When HoPo in Fm-3m is calculated with r2SCAN+rVV10, the ρ_calc is 10.2 g/cm3.